| Compound | Symmetry | Functional | Softest optical mode frequency at q = 0 (negative if unstable) [cm⁻¹] |
|---|---|---|---|
| AuAg2In | P3m1 | PET-OMat-S (machine-learned potential) | 47.65 |
| ordered AlAs0.5Sb0.5 | R3m | DFT-LDA | 57.70 |